Calculated properties

Sn(110)/YAg(110) junction
functional: r2SCAN+rVV10
ideal work of separation: 2.07 J/m²
shortest interfacial contact distance: 2.82 Å
work function difference (film minus the substrate): 1.16 eV

interface of Si0.9375Sn0.0625 with Si0.6875Ge0.3125, pseudomorphic on Si0.6875Ge0.3125(110)
functional: HSE06 + spin-orbit coupling
CBO (second layer relative to the first layer): 0.130 eV
VBO (first layer relative to the second layer): -0.0735 eV
calculated bandgap of the first layer: 0.964 eV
calculated bandgap of the second layer: 1.02 eV

Rh(111)/polar orthorhombic hafnia-structured HfO2(210)
functional: r2SCAN+rVV10 with HSE06 band edges
n-type Schottky barrier: 3.23 eV

C2/m PaOBr3(10-1) on Pnma Sb2S3(101)
functional: r2SCAN+rVV10 with HSE06 band edges
VBO (film relative to the substrate): -1.89 eV
CBO (film relative to the substrate): -0.872 eV

Li2O(111) contacted by MoSi2(101)
functional: r2SCAN+rVV10 with HSE06 band edges
remark: this method failed a lab check: a barrier's change between two metals on one substrate
n-type Schottky barrier: 4.68 eV
p-type Schottky barrier: 1.98 eV

FeCo(110)/ZrRh3(110) junction
functional: r2SCAN+rVV10
ideal work of separation: 4.63 J/m²
shortest interfacial contact distance: 2.44 Å
work function difference (film minus the substrate): 0.623 eV

interface of Al0.9375Ga0.0625As0.375P0.625 with AlAs0.25P0.75, pseudomorphic on GaP(001)
functional: HSE06 + spin-orbit coupling
CBO (second layer relative to the first layer): -0.0683 eV
VBO (first layer relative to the second layer): 0.135 eV
calculated bandgap of the first layer: 1.91 eV
calculated bandgap of the second layer: 1.98 eV

Ba on a ZnTe(001) substrate
functional: r2SCAN with HSE06 band edges
remark: this method failed a lab check: a barrier's change between two contacts on one III–V crystal; this method failed a lab check: a barrier's change between two nitrides or other such compounds on Si or Ge
n-type Schottky barrier: 0.406 eV
p-type Schottky barrier: 1.55 eV

ZrIr3(110)/P(010) junction
functional: r2SCAN+rVV10
remark: this method failed a lab check: work of separation
ideal work of separation: 4.40 J/m²

R-3m CdCN2(01-12) on P42/nmc ZrO2(100)
functional: r2SCAN+rVV10
ideal work of separation: 1.71 J/m²
shortest interfacial contact distance: 2.29 Å
interfacial dipole shift: 0.0999 eV

TaSi2 on an InAlAs2(110) substrate
functional: r2SCAN with HSE06 band edges
remark: this method failed a lab check: a barrier's change between two contacts on one III–V crystal; this method failed a lab check: a barrier's change between two nitrides or other such compounds on Si or Ge
n-type Schottky barrier: 0.442 eV
p-type Schottky barrier: 0.918 eV

Pnma SrTa2O6(101) on P-3m1 SnS2(0001)
functional: r2SCAN+rVV10 with HSE06 band edges
VBO (film relative to the substrate): 0.769 eV
CBO (film relative to the substrate): 3.29 eV

P6/mmm SrAg5(10-10) on P-1 Mg2V2O7(001)
functional: r2SCAN+rVV10
shortest interfacial contact distance: 2.33 Å
interfacial dipole shift: -1.24 eV

BiOF(001)/CaF2(110) junction
functional: r2SCAN+rVV10
ideal work of separation: 0.818 J/m²
shortest interfacial contact distance: 2.26 Å
interfacial dipole shift: 0.499 eV

MoB2(10-11)/Cu(100) junction
functional: r2SCAN+rVV10
ideal work of separation: 4.09 J/m²
shortest interfacial contact distance: 2.00 Å
work function difference (film minus the substrate): 0.500 eV

KAuO2(011)/AlSb(110) junction
functional: r2SCAN+rVV10 with HSE06 band edges
VBO (film relative to the substrate): -1.48 eV
CBO (film relative to the substrate): -0.132 eV